First-principles data

compound	space group	case	functional	remark	E_f [eV]
In4GaAs2Sb3	I-4m2	neutral Ga-on-In antisite (next to 4 Sb), 30-atom cell, from the pure elements	SevenNet-0 (machine-learned potential)	-	-0.10
Ta-Ni-In compound TaNi₆In	P4/mmm, no. 123	neutral v_Ni (next to 8 Ni and 4 Ta), 32-atom cell, μi = μi(pure element)	r2SCAN meta-GGA	-	2.13
Sr-Rh-In-Sn compound Sr₃RhIn₃Sn₂	P31m, no. 157	neutral v_Sn, 27-atom cell, μi = μi(pure element)	r2SCAN meta-GGA	-	0.97
magnesium cadmium mercury sulfide (Mg₂Cd₃HgS₆)	Cm, no. 8	neutral Hg_Mg (site 2 of 2), 36-atom cell, μi = μi(pure element)	HSE06 hybrid DFT	-	2.66
Hf-Cr-Mn compound Hf₂CrMn₃	R3̄m, no. 166	neutral v_Mn, 24-atom cell, μi = μi(pure element)	r2SCAN meta-GGA	doubtful: it includes the strain energy of another functional's geometry	2.89
Mg-Y compound Mg₃Y	Pm3̄m, no. 221	neutral v_Mg, supercell size: 32 atoms, chemical potential limit: Y-rich	HSE06 hybrid DFT	doubtful: it includes the strain energy of another functional's geometry	1.17
SnGe₄S₂Se₃	R3m, no. 160	neutral v_Ge (site 2 of 4), 40-atom cell, μi = μi(pure element)	PET-OMAD-S (machine-learned potential)	-	0.17
CuCd2InSe4	Cm	neutral Cd-on-In antisite, 32-atom cell, from the pure elements	GGA-PBEsol	-	0.31
Ca-In compound Ca₅In₂	C2/c, no. 15	neutral v_In, supercell size: 28 atoms, chemical potential limit: In-rich	HSE06 hybrid DFT	doubtful: it includes the strain energy of another functional's geometry	2.28
Ga₇P₃AsSb₃	Cm, no. 8	neutral Oᵢ, 42-atom cell, μi = μi(pure element)	MACE-MPA-0 (machine-learned potential)	-	-2.11
KBiSSe	R3m, no. 160	neutral Seᵢ, 28-atom cell, μi = μi(pure element)	HSE06 hybrid DFT	-	1.42
Ta-Ni-Sn compound Ta₄Ni₅Sn₅	I4̄, no. 82	neutral Arᵢ, 28-atom cell, μi = μi(pure element)	r2SCAN+rVV10+SOC	doubtful: it includes the strain energy of another functional's geometry	3.93
barium gallium silicide (Ba₃Ga₂Si₂)	Immm, no. 71	neutral v_Si, 35-atom cell, μi = μi(pure element)	HSE06 hybrid DFT	doubtful: it includes the strain energy of another functional's geometry	1.95
WMo3S2Te6	Cm	neutral S vacancy (next to 3 Mo), 24-atom cell, from the pure elements	rev-vdW-DF2	doubtful: it includes the strain energy of another functional's geometry	3.65
NpSbSe	P4/nmm, no. 129	neutral Sbᵢ, 24-atom cell, μi = μi(pure element)	r2SCAN meta-GGA	doubtful: it includes the strain energy of another functional's geometry	3.46
magnesium cadmium zinc sulfide (Mg₂CdZnS₄)	P3m1, no. 156	neutral v_Zn (site 2 of 2), 48-atom cell, μi = μi(pure element)	optPBE-vdW	doubtful: it includes the strain energy of another functional's geometry	4.20